Formula  Symmetry  System  Theory  Remark  Result
polar Pca2₁ phase of ZrO2 with 6.25 cat.% Y and compensating vacancies on 1.56% of O sites  -  biaxially strained (+3%) (001) film, one Zr30Y2O63 special quasi-random supercell, monodomain state, direction 1 the long axis and direction 3 the polar axis, with P measured from fluorite  PBEsol  not checked against measurements  piezoelectric charge constant d33,f of a clamped film, perpendicular to the film plane -7.99 pm/V
Mo + Ru system (two neutral atoms in free space)  -  most stable electronic state found within the spin-unrestricted approach  scalar-relativistic PBE0  unlike r2SCAN's  number of unpaired electrons (nα − nβ) at r = 0.45 Å 2; number of unpaired electrons (nα − nβ) at r = 0.5 Å 2; number of unpaired electrons (nα − nβ) at r = 1.1 Å 2
reaction tmeda* → CH3N(CH2)CH2CH2N(CH3)CH3* + H* on Si-terminated CoSi2(111)  -  tmeda: tetramethylethylenediamine  RPBE//rev-vdW-DF2  -  reaction barrier measured from the adsorbed reactant 1.37 eV; apparent activation barrier, referenced to the gas-phase reactant 1.42 eV
calcium-doped tetragonal Hf0.5Zr0.5O2 (space group P42/nmc) with Ca on 9.38% of its cation sites and compensating vacancies on 4.69% of its O sites  -  fully relaxed Zr15Hf14Ca3O61 supercell, one special quasi-random structure  r2SCAN+rVV10  not checked against measurements; the tetragonal cell is distorted, and is tetragonal only on average; nearer to cubic than to tetragonal  mean high-frequency relative permittivity 4.74
CoCl2(10-14)  -  reaction Co(OCH3)* + Cl* + CH3OH(g) → Co(OCH3)2* + HCl(g) at a top Co atom (originally bonded to 5 Cl), 1.49 nm² cell  ωB97M-V//r2SCAN+rVV10  not checked against measurements; its electronic state is in doubt  reaction energy of the ligand uptake step 0.42 eV
H-covered Si(001)-2×1  -  reaction Ge2H6(g) + H* → GeH3* + GeH4(g) (exchange with a surface group; the molecule's Ge atom gives one of its own H atoms to the leaving group, and takes the surface's) at a surface Si atom, 2.36 nm² cell  transition-state theory on HSE06-D3(BJ)//r2SCAN+rVV10  not checked against measurements; a lower path may exist  log10(rate/s⁻¹) per free site from the gas at 1 Torr, 400 °C -7.7; log10(rate/s⁻¹) per free site from the gas at 1 Torr, 600 °C -5.2; log10(rate/s⁻¹) per free site from the gas at 1 Torr, 800 °C -3.6; log10(rate/s⁻¹) per free site from the gas at 1 Torr, 1000 °C -2.5; log10 of the surface reaction rate constant in s⁻¹, starting from the adsorbed state, at 400 °C -0.4; log10 of the surface reaction rate constant in s⁻¹, starting from the adsorbed state, at 600 °C 2.8
non-crystalline In–Ga–Zn oxide with [In]:[Ga]:[Zn] = 2:2:1  -  In atom (bonded to 5 O; 3.65 Å from the defect) at interstitial H (charge -1; as H on metal; nearest metals Zn at 1.6 Å, In at 2.3 Å, In at 2.6 Å, Ga at 3.4 Å and In at 3.6 Å)  r2SCAN  such values missed their lab check, which had only other elements; a learned potential made the glass; usually not the lowest form at this charge  ¹¹⁵In C_Q -157 MHz; quadrupole asymmetry parameter η 0.79
adsorbed layer of F atoms on Al-terminated Al3Ti(110)  -  simulation cell of 1.4 nm² in the surface plane  r2SCAN+rVV10//rev-vdW-DF2  not checked against measurements  average formation energy per adsorbate at a coverage of 0.7 nm⁻², relative to gas-phase F2 -4.39 eV
wurtzite Ga0.75Sc0.25N with Y on 12.5% of the cation sites  -  stress-free, one quasi-random Ga30Sc12Y6N48 cell  r2SCAN+rVV10  -  mean Born effective charge of Ga, ⊥ c 2.72 e; average cc component of the Born effective charge tensor of Ga 2.81 e; mean Born effective charge of Y, ⊥ c 3.18 e; average cc component of the Born effective charge tensor of Y 3.53 e; mean Born effective charge of Sc, ⊥ c 3.04 e; average cc component of the Born effective charge tensor of Sc 3.37 e
V_O near the SiO2/4H-SiC interface, polar (0001) and (000-1) faces  -  5.2 Å into the amorphous SiO2 from interface 1, the Si face, (0001), of 4H-SiC against SiO2, total charge 0, reaction: Si-Si + HF → Si-F + H-Si  r2SCAN  one path at one site in one model; only H's modes are counted, with one too many at the saddle; not checked against measurements  zero-point vibrational energy (ZPVE) correction to the forward barrier height, with H -0.133 eV; zero-point energy contribution to the forward reaction barrier for deuterium -0.094 eV; zero-point contribution to the barrier of the back reaction with hydrogen -0.086 eV; zero-point energy correction to the reverse barrier for deuterium -0.060 eV; change in reaction energy due to zero-point energy, for hydrogen -0.047 eV; difference in zero-point energy between products and reactants, with deuterium -0.033 eV
non-crystalline In–Ga–Zn oxide with [In]:[Ga]:[Zn] = 2:1:1  -  O atom (bonded to 2 In, 1 Ga and 1 Zn; 2.63 Å from the defect) at an O vacancy (charge 0; the missing O was bonded to 2 In and 2 Zn; nearest metals Zn at 1.6 Å, Zn at 1.9 Å, In at 2.1 Å, In at 2.5 Å and Ga at 3.4 Å)  HSE06 on r2SCAN geometries  such values missed their lab check; a learned potential made the glass  ¹⁷O C_Q -1.79 MHz
C-doped Σ5 (310)[001] symmetric tilt grain boundary of bcc Mo  -  solute concentration at the boundary of 1 atom/0.78 nm²  PBEsol  only its sign in r2SCAN was checked against measurements  solute-induced change in the work of separation per solute atom in the Rice-Wang model, lowest-energy site on either fracture surface (negative = embrittling) -0.11 eV
thermal ALD, film: Mo3Si, starting surface: Mo3Si(110), Si-terminated, pulse sequence: MoOCl4, SiHCl3, H2  -  doses: 10 Pa for 2 s then 100 Pa for 10 s then 100 Pa for 10 s, with 5 s purges  a mean-field microkinetic model on r2SCAN+rVV10//rev-vdW-DF2 (worse than guessing on published processes)  this model missed its lab check; some by-products' volatility is assumed; saturation is unsure, as dense layers rebuild the surface; no growth of Mo3Si, with solid SiO2 favoured; that may be false, as this functional puts deposition too far uphill; the amount may depend on the film's assumed reach  net GPC (Mo, 200 °C) 0.00 atoms/nm²; net GPC (Si, 200 °C) -0.025 atoms/nm²
gas-phase reaction HfCl4 + cyclo[OSiH2OSiH2OSiH2OSiH2] → Hf(OSiH2OSiH2OSiH2OSiH2Cl)Cl3  -  second reactant: a molecular model of a siloxane ring of four Si; surface modeled: silica  r2SCAN-D4//ωB97X-D3(BJ)  not checked against measurements; another of the model's groups binds in the highest saddle, which may lie too low  ΔH‡ (298 K, singlet path, vs. separated reactants) 35.7 kJ/mol
α-cristobalite SiO2(101) slab with a single-silanol surface coverage of 4.9 per nm²  -  ordered monolayer of the aminosilane C12H29NSi (O-H* + R-SiMe2(NMe2) → O-SiMe2R* + HNMe2, R = octyl), 2.45 molecules per square nanometre, with 2 in the computational cell  optB88-vdW on rev-vdW-DF2 geometries  this kind of calculation missed its lab check; such changes were mostly too negative  change in work function after coating, taken as the vacuum-level step with band bending neglected -0.76 eV
α-quartz germanium dioxide  P3_121, no. 152  Mg-for-Ge substitution (Mg_Ge)  r2SCAN with HSE06 band edges + a polaron self-interaction correction  the host's gap may be too narrow; the carriers probably lie mostly on the host's atoms  ε(2-/-) − Ev 3.42 eV; Ec − ε(2-/-) 2.07 eV